First-principles data

Formula, Case, Theory, Remark, Result
the reaction Ru(hfac)2(CO)2* → Ru(hfac)2(CO)* + CO* on Ru(0001) precovered with 0.6 hfac per nm², "1.59 nm² cell, hfac: hexafluoroacetylacetonate", RPBE//rev-vdW-DF2, "an adsorbed state may be short-lived; the reactant is unbound in this method, so this means little; the top lies below the separated reactants or products", transition-state energy relative to the adsorbed reactant -0.65 eV
the reaction CH3CH(CH3)OH* → CH3CH(CH2)OH* + H* on Mo(110) precovered with 2.9 (CH3)3CN per nm², 1.75 nm² cell, r2SCAN+rVV10//rev-vdW-DF2, the same calculation in rev-vdW-DF2 missed its lab check on clean surfaces' barriers, transition-state energy relative to the adsorbed reactant 0.79 eV; E_TS − E(gas-phase reactant) 0.20 eV
reaction HCOOH* → HCO* + OH* on Rh(211) precovered with 1.7 hfac per nm², "1.78 nm² cell, hfac: hexafluoroacetylacetonate", optB88-vdW//rev-vdW-DF2, the same calculation in rev-vdW-DF2 missed its lab check on clean surfaces' barriers; the layer has a lower arrangement that the search missed; the search may have missed a lower arrangement of the layer, transition-state energy relative to the adsorbed reactant 0.81 eV; reverse activation barrier from the separately adsorbed products 1.26 eV
Al(CH2CHCH2)(CH3)2(a) → Al(CH2CHCH2)(CH3)(a) + CH3(a) at the Al-terminated NiAl(100) surface, -, rev-vdW-DF2, this method missed its lab check, transition-state energy relative to the adsorbed reactant 0.31 eV; E_TS − E(gas-phase reactant) -2.36 eV
the reaction Ir(CH2CHCHCH2)(Cp)* → Ir(CH2CHCHCH2)* + (Cp)* on Ir(211) precovered with 5.5 H per nm², 1.82 nm² cell, RPBE//rev-vdW-DF2, "the barrier may be far too high, as the path may not begin at the reactant's lowest pose; DFT didn't follow the whole path", transition-state energy relative to the adsorbed reactant 2.02 eV; E_TS − E(gas-phase reactant) 0.84 eV